| compound | space group | system | theory | remark | result |
|---|---|---|---|---|---|
| monoclinic HfO2 | - | C–vacancy pair moving on the O sublattice, charge state 0 | HSE06 | this method missed its lab check | migration energy Em parallel to [0 1 0] 2.76 eV |
| YF3 | - | H migration by the interstitial mechanism, orthorhombic, charge +1 | CCSD(T) embedded in RPA+ | this method missed its lab check | hopping barrier within the (0 1 0) plane 0.39 eV |
| Si | - | As migration by the interstitial mechanism, diamond-cubic, charge +1 | CCSD(T) embedded in RPA+ | In r2SCAN a form with the displaced host atom further from the guest, or the host further rearranged, lies up to 0.1 eV below the lowest compact form; In this method r2SCAN's two structures are level within 0.03 eV, so they probably aren't its own minimum and saddle, and its own barrier may be higher | barrier to long-range migration in 3D 0.05 eV |
| wurtzite ZnO | - | diffusion of interstitial N, charge state +1, unpaired electrons: 2 | CCSD(T) embedded in RPA+ | this method missed its lab check | barrier to long-range migration in 3D 2.88 eV |
| C54 TiSi2 | - | Zn–vacancy pair moving on the Ti sublattice | r²SCAN | - | E_mig along [1 0 -1] 3.77 eV; maximum saddle-point energy of jumps in which the solute moves 2.74 eV; upper bound for the barrier height of long-range 3-D migration 4.07 eV |
| zinc-blende AlAs | - | diffusion of interstitial B, charge state -1 | RPA+ on HSE06's orbitals | - | barrier to long-range migration in 3D 0.41 eV |
| zinc-blende ZnTe | - | diffusion of interstitial Be, charge state +2 | HSE06 | - | E_mig for 3D diffusion 0.82 eV |
| CaPtSi3 | I4mm | Si migration by the interstitial mechanism, path: the easiest | r2SCAN on a learned potential's paths | - | diffusion energy barrier 0.21 eV |